AgAl (Pm), +3% biaxial strain in the (001) plane by DFT (r2SCAN) -> distance from Ag to its farthest first-shell neighbor 3.023 Å, lattice strain perpendicular to the (001) planes -3.086 %
CoAu2AgSn4 (P2/m, monoclinic), uniaxially strained by +0.5% along [010] by DFT (PBEsol) -> distance from Ag to its farthest first-shell neighbor 2.825 Å, ⟨ε⊥⟩ -0.183 %
AgInAsCl (I212121, orthorhombic), biaxially strained by +1% in the (001) plane by DFT (PBE) -> distance from Ag to its farthest first-shell neighbor 2.542 Å, lattice strain perpendicular to the (001) planes -1.035 %
AgPt3Au2 (C2), +1.6% biaxial strain in the (001) plane by DFT (r2SCAN) -> distance from Ag to its farthest first-shell neighbor 2.968 Å, lattice strain perpendicular to the (001) planes -1.714 %
Pd3Ag3Sn2 (Pmm2, orthorhombic), biaxially strained by -0.8% in the (100) plane by DFT (r2SCAN) -> distance from Ag to its farthest first-shell neighbor 2.993 Å, lattice strain perpendicular to the (100) planes 0.852 %
Ag3AuCu2Sn2 (Amm2, orthorhombic), at a pressure of 15 GPa by DFT (PBEsol) -> distance from Ag to its farthest first-shell neighbor 2.876 Å, (V − V0)/V0 -9.762 %